We ran PBEsol on r2SCAN+rVV10 geometries on the (10-10)-plane 180° domain wall of wz-Al<sub>0.917</sub>Lu<sub>0.083</sub>N (zigzag inversion domain boundary (IDB*), single random configuration of 216 sites) (remark: not checked against measurements) and found that its domain wall energy is 202 mJ/m² and its mean domain-wall motion barrier (rigid planar wall, one step) is 478 mJ/m².